Calculated properties

| Compound | Case | Functional | Remark | Result |
|---|---|---|---|---|
| C2H6(ads) → 2 CH3(ads) on CoAl(110) with Al/Co termination | - | harmonic transition-state theory on r2SCAN+rVV10//rev-vdW-DF2 | the same calculation in rev-vdW-DF2 missed its lab check on barriers; only an estimate, as no saddle converged; the slab's lower magnetic state isn't used | log10 of the forward rate constant in s⁻¹ (200 °C) -11.7; log10 of the forward rate constant in s⁻¹ (300 °C) -7.7; log10 of the forward rate constant in s⁻¹ (400 °C) -4.9; log10 of the backward rate constant in s⁻¹ (300 °C, per site at unit coverages) -11.4; log10 of the reaction probability per collision from the gas (300 °C) -19.6 |
| sapphire (Al2O3) | P_Al, spin magnetic moments of 0 and 1 μB in charge states 0 and -1, respectively | DD-r2SCAN + one-dimensional multiphonon theory with HSE06 coupling | from an extrapolated curve; such values missed their lab check badly, and real capture can be far faster | direct multiphonon capture cross-section at 300 K (electron capture at charge 0) 3.2e-16 cm² |
| the gas-phase dissociation ReO2(OMe) → ReO(OMe) + O | - | B2GP-PLYP-D3(BJ)//ωB97X-D3(BJ) | not checked against measurements | bond dissociation energy at 0 K 7.17 eV |
| thermal ALD of Ir on Ir(111) from Ir(EtCp)(CO)2, then chd | doses: 10 Pa for 2 s then 100 Pa for 10 s, with 5 s purges, chd: 1,3-cyclohexadiene | a mean-field microkinetic model on optB88-vdW//rev-vdW-DF2 (worse than guessing on published processes) | this model missed its lab check; the precursor already loosens a ligand as it lands; the model has no sink for the precursor's carbon, so any that stays limits growth; self-limited growth, with solid C favoured; not yet steady; growth that counts as self-limited may still rise with the dose | net Ir growth per cycle (100 °C) 0.61 atoms/nm² |